formula  space group  method  V/N [Å^3/atom]
NaTlS$_2$  No. 160  r2SCAN  22.6